1. Si(100)-(2×1) surface with all dimers doubly occupied by Br (one per dimer atom), one impact of a neutral 25 eV Ne atom, θi = 0°, b = 0.93 Å from Br at +2.1 Å and 0.70 Å from Si at 0 Å relative to the top, T_slab = 0 K: r2SCAN molecular dynamics (remark: one trajectory, not a mean) total kinetic energy of the atoms remaining at the end of the 616 fs trajectory 3.40 eV, potential energy change at the end of the simulation (616 fs) 7.46 eV, energy lost to the surrounding solid (modeled as damping) by the end of the simulation at 616 fs 7.80 eV
2. alpha-Al2O3 [R-3c], Os on Al's site, charge +2, spin 3/2, about C3 symmetry, nucleus: O with 4 Al at 1.79 to 1.98 Å, 3.81 Å from the atom with the most spin, mean of 3 alike: r2SCAN on HSE06 geometries electric quadrupole interaction constant eQV_zz/h of O-17 2.15 MHz, atomic spin population (Voronoi partitioning) 0.006 electrons
3. clean Pt(111), reaction OMe* → O* + CH3* (ligand's decomposition on a metal; following MeOH → OMe* + H), A = 1.07 nm² per surface cell: r2SCAN+rVV10 (remark: not checked against measurements; its electronic state is in doubt) Ea 1.48 eV, activation energy of the reverse reaction 1.57 eV
4. LaAlO3 with an amorphous structure, one H2 molecule, static structure, most stable location in one simulation box, center-to-nearest-atom distance in undisturbed glass: 2.38 Å, shortest contact: H···O 2.18 Å: r2SCAN+rVV10 (remark: a learned potential made the glass; a lower site may be missing) total Bader charge of the molecule -0.02 e, molecular bond length 0.762 Å, largest atomic displacement u_max (glass atoms only) 0.16 Å, strain energy stored in the glass 0.06 eV
5. Ce-substituted α-Ga2O3 (R-3c, 1.56% Ce on the Ga site, 6.5×10²⁰ cm⁻³), neutral dopants in a periodic supercell, undoped r2SCAN lattice parameters, without SOC: LAK on r2SCAN geometries (remark: not checked against measurements; dopant states pin the Fermi level, so the carrier count is an estimate) mean energy of the third-lowest majority-spin Ce f level in the conduction band (above the valence band edge) 6.34 eV, bottom of the third-lowest majority-spin Ce f level in the conduction band (above the valence band edge) 6.29 eV, top of the third-lowest majority-spin Ce f level in the conduction band (above the valence band edge) 6.40 eV, filling of the third-lowest majority-spin Ce f level in the conduction band 0.0 %, share on Ce of the third-lowest majority-spin Ce f level in the conduction band 88 %
6. decomposition of surface-bound MoF6 to surface-bound MoF5 and F on Mo(110) with 3.6 coadsorbed CH3 per nm², in-plane cell area 1.12 nm²: r2SCAN+rVV10//rev-vdW-DF2 (remark: the same calculation in rev-vdW-DF2 missed its lab check on clean surfaces' barriers; the saddle is mainly another motion than the bond's breaking; the clean surface's value is doubtful; further bonds break past the saddle) transition-state destabilisation relative to the clean surface, both energies referenced to the gas (positive = less stable) -0.25 eV
7. uncovered monoclinic ZrO2 (-111), reaction Zr* + 2 Al(C2H5)3(g) → [2 Al in Zr's place, with 2 C2H5 adsorbed]* + Zr(C2H5)4(g) at a top Zr atom (originally bonded to 6 O), surface area of 1.33 nm² per cell: rev-vdW-DF2//r2SCAN+rVV10 (remark: not checked against measurements; a state may be metastable) reaction energy for the conversion step -0.27 eV
8. a-Al2O3 between two TaN(001) contacts (4.8 extra O/nm²), O atom (bonded to 2 Al at 1.72 to 1.74 Å and 1 La at 2.36 Å; bonded to the added La; 2.8 Å into the amorphous Al2O3 from the electrode's outer plane) at La on Ta's site (0.8 Å outside the electrode's outer plane) in a stack: r2SCAN ΔSCF (remark: atoms' shifts narrowly missed their lab check; one small model of the interface; the stack has a lower, rebuilt form; includes a wider rearrangement of the stack; atoms move off their sites; the shift's zero is unsure by a few tenths of an eV) O 1s XPS chemical shift from the mean binding energy 3–5.5 Å from the metal electrode in defect-free amorphous Al2O3 -0.75 eV
9. N2* on O-precovered Ru(0001), 9.8 O nm⁻², in-plane cell area 1.02 nm²: r2SCAN+rVV10//rev-vdW-DF2 (remark: the same calculation in rev-vdW-DF2 missed its lab check on clean surfaces) chemisorption or physisorption energy (negative if bound) -0.71 eV, E_ads − E_ads(clean surface), positive if weaker 0.13 eV
10. hydroxylated (0001) slab of wurtzite ZnO (bridging OH: 5.6 nm⁻²), surface Zn atom (bonded to 3 O; 1.5 Å below the adsorbate-free surface's top heavy atom) beside intact adsorbed MoF6, surface concentration Γ = 0.92 nm⁻²: HSE06 ΔSCF on r2SCAN+rVV10 geometries (remark: its lab check passed, but had no case like this; the slab has an unscreened polarization field; partly dissociated, with a bond stretched by over 18%; the slab's own field lowers the top's lines by roughly 0.2 eV against the substrate's; its calibration, in a metal, may not carry over; a bond of the surface opens) binding energy Eb of the zinc 2p3/2 level with respect to the vacuum level of the surface without adsorbates (calibrated to one measured line) 1025.24 eV
11. first transition state in the aqueous cleavage of the B-O bond of B(OH)F-OSi(OH)3 (a cluster model of borosilicate glass) by H3PO4 with H3O⁺, 3 further explicit waters, etchant at 1 mol/L, its parts already together, associative path; at this point: B-O forms: ωB97M-V/SMD//B3LYP-D4 B-O Wiberg bond order (bond to the leaving group) 0.92, charge of the central B in Knizia's intrinsic atomic orbital scheme 1.00 e, IAO charge on the leaving O -0.87 e, Wiberg bond order (WBO) of the forming boron–oxygen bond 0.26
12. AlMe2(OiPr) adsorbed on GaN(0001), with NH2 on three in four of the top Ga atoms and NH3 on the rest, coverage 0.95 per nm², intact: r2SCAN+rVV10 (remark: the slab has an unscreened polarization field) deformation energy of the surface 0.71 eV, energy cost of distorting the adsorbate from its free geometry to its adsorbed geometry 0.86 eV, interaction energy (E_int) of the distorted fragments, adsorbate and surface -3.10 eV, adsorption energy contribution from nonlocal vdW correlation -0.51 eV
13. the gas-phase oxidative addition Rh(Me-amd)(CO) + HBr → RhH(Me-amd)Br(CO), Me-amd: N,N'-dimethylacetamidinate: ωB97X-D3(BJ) ΔrS(298 K, 1 bar) -149.2 J/(mol K), ΔZPE_rxn 9.1 kJ/mol
14. ordered Mg0.5Zn0.5Se [P-4m2], platinum substitutional on zinc, ordered alloy, elemental reference states for all atomic chemical potentials: r2SCAN+rVV10 with HSE06 band edges (remark: not checked against measurements) defect formation energy at mid-gap 3.06 eV, defect charge state q (EF at midgap) 0.00 e
15. ligand-exchange pathway from PtHCl(CO)2 + BH3 to PtH2(CO)2 + BH2Cl in the gas phase: CCSD(T)//ωB97X-D3(BJ) (remark: not checked against measurements) enthalpy change of the reaction at 298 K -52.7 kJ/mol
16. amorphous SiBCN with 8% H (modelled as Si28B24N54C8H10), reaction Si-C + CH3OH → Si-OCH3 + H-C of one molecule with one Si-C bond, at one 1.81 Å bond picked as typical, with the attacked Si bonded to 2 N and 2 C, and the leaving C to 2 B and 2 Si at angles of 81°, 104° and 132° to the bond: r2SCAN+rVV10 (remark: the glass is a bond-switching model; this glass's gap and easiest reactions may be those of defects) ZPE(pre-reaction complex) − ZPE(free molecule) − ZPE(empty glass) 0.06 eV
17. ZrSi2 [Cmcm], F bound to the Si vacancy, minimum-energy Si position, F coordination: 2 Zr + 3 Si: DFT (r2SCAN) (remark: not checked against measurements) binding energy Eb between the vacancy and the F interstitial (zero-point vibrations omitted, positive if binding is favourable) 1.90 eV, ZPE-corrected binding energy of interstitial fluorine to the vacancy (positive for attraction) 1.92 eV
18. amorphous In-Ga-Zn oxide (In:Ga:Zn = 1:1:2), O atom (of a hydroxyl; neighbours Zn at 1.90 Å (which has 4 O), Zn at 2.06 Å (4 O), In at 2.32 Å (6 O); H at 1.008 Å; 1.01 Å from the defect) at interstitial H (charge +1; as a hydroxyl; nearest metals Zn at 2.4 Å, Zn at 2.6 Å, Zn at 2.8 Å, Ga at 2.9 Å and In at 3.0 Å): r2SCAN with a full core hole (remark: such values missed their lab check; a learned potential made the glass; includes a lasting rearrangement of the glass) O K-edge absorption onset shift relative to the same atom without the defect 2.20 eV, shift of the intensity-weighted mean energy of the O K-edge absorption vs. the same atom with the defect absent 1.04 eV
19. gaseous NiClBr, name: bromochloronickel: binary-encounter-Bethe (BEB) theory on G0W0 levels//ωB97X-D3(BJ) (remark: not checked against measurements) rate coefficient for ionization by electron impact (Maxwell–Boltzmann distribution, k_BT_e = 2 eV) 2.1e-16 m³/s, rate coefficient for ionization by electron impact (Maxwell–Boltzmann distribution, k_BT_e = 3 eV) 2e-15 m³/s, rate coefficient for ionization by electron impact (Maxwell–Boltzmann distribution, k_BT_e = 5 eV) 1.4e-14 m³/s, rate coefficient for ionization by electron impact (Maxwell–Boltzmann distribution, k_BT_e = 10 eV) 7.1e-14 m³/s
20. O diffusion along the coincidence interface of Ru(0001) with O-terminated α-quartz SiO2(0001), surface cell ratio 13:4, misorientation 13.9°, ε1 = -0.9% and ε2 = -0.9% in SiO2: DFT (r2SCAN) (remark: this method missed its lab check; an idealized interface; some host atoms leave their sites in the lowest form; may depend on the cell's width) interstitial O migration energy along [2-1-10] 2.35 eV, interstitial O migration energy along [01-10] 2.35 eV
21. zinc blende ZnS, beryllium substitutional on zinc, μi = μi(pure element) for every species: r2SCAN with HSE06 band edges (remark: not checked against measurements) defect formation energy at mid-gap -0.26 eV, defect charge state q (EF at midgap) 0.00 e
22. diamond (C), substitutional sulfur adjacent to the hydrogen interstitial, charge 0, spin 1/2, about Cs symmetry, nucleus: C with 3 C at 1.47 to 1.55 Å and 1 S at 1.71 Å, 1.71 Å from the atom with the most spin, mean of 2 alike: DD-PBE0 on HSE06 geometries ¹³C isotropic hyperfine parameter a_iso 62.0 MHz, ¹³C anisotropic hyperfine parameter b (A∥ = a + 2b) 7.20 MHz, atomic spin population (Voronoi partitioning) 0.079 electrons
23. bare Ir(111), ordered monolayer of the sulfonic acid C18H38O3S (R-SO3H → RSO3* + ½ H2, R = octadecyl), 3.93 molecules per nm², 1 per cell: r2SCAN+rVV10 on rev-vdW-DF2 geometries (remark: not checked against measurements) substrate work function before coating 5.64 eV
24. alpha-quartz SiO2, magnesium substitutional on silicon adjacent to a phosphorus substitutional on silicon, spin-polarized, total moment 1 μB at charge state -2 and 0 μB at charge state -3: DD-r2SCAN (remark: one charge is never the lowest (negative U); the pair isn't bound at some charges; an unsure charge correction; such values missed their lab check) E_abs for electron photoemission to the conduction band from q = -3 (vertical) 5.09 eV, vertical emission energy for radiative hole capture at charge state -3 5.49 eV